Calculated properties

[r²SCAN] zinc blende cadmium(II) telluride, (P(Te) + V(Cd)) complex, defect charge -2, point group C3v: mean distance from P to 3 Cd neighbours (for the defect's P, 64-site cell, one k-point) = 2.522 Å, net spin moment = 1 μB